Calculated properties

Task: estimate the r2SCAN+rVV10 result for CaBaSi [Pnma, orthorhombic].
Answer: density 3.49 g/cm³, energy above competing phases -39 meV/atom and cohesive energy 3.64 eV/atom